First-principles data

compound & space group & case & theory & remark & ω_max(Γ) [cm⁻¹] \\
\hline
RbKAg₂Se₂ & P4mm & - & vdW-DF-C09 & without LO-TO splitting & 151 \\
HBr phase III & - & at 1 GPa & PET-OMAD-S+D3(BJ) (machine-learned potential) & without LO-TO splitting & 1818 \\
LiSmS₂ & R3̄m & - & SevenNet-0 (machine-learned potential) & without LO-TO splitting & 269 \\
Cs2K2Mg4SbAs3 & I4mm & +1.5% biaxial strain in the (001) plane & GGA-PBEsol & without LO-TO splitting & 296 \\
Ta₂Mo₄C₃N₃ & P3m1 & - & GGA-PBEsol & without LO-TO splitting & 741 \\
Y3ScO6 & R-3 & -2% uniaxial strain along [11-20] & r²SCAN & without LO-TO splitting & 647 \\
InBiSe₄ & P2/c & - & MACE-MPA-0 (machine-learned potential) & without LO-TO splitting & 231 \\
CaMnSi₂O₆ & R3̄ & - & GGA-PBEsol & without LO-TO splitting & 1043 \\
K4ZnSb2 & R-3m & -2% biaxial strain in the (10-10) plane & GGA-PBEsol & without LO-TO splitting & 290 \\
LuCoZn & Imma & in the ScCoZn lattice & r²SCAN & without LO-TO splitting & 320 \\
TiSi4C5 & I-4 & +1.2% biaxial strain in the (001) plane & GGA-PBEsol & without LO-TO splitting & 794 \\
TiV2TaSi4 & Pmm2 & - & PET-OMat-S (machine-learned potential) & without LO-TO splitting & 425 \\
In₂GaAl₃As₆ & P4̄m2 & - & r²SCAN & without LO-TO splitting & 377 \\
AgHf₂Ti & P4/mmm & - & LDA & without LO-TO splitting & 246 \\
NiTi & P21/m & +2% uniaxial strain along [100] & PET-OMAD-S (machine-learned potential) & without LO-TO splitting & 259 \\
NbPdGe & I4mm & - & GGA-PBEsol & without LO-TO splitting & 231 \\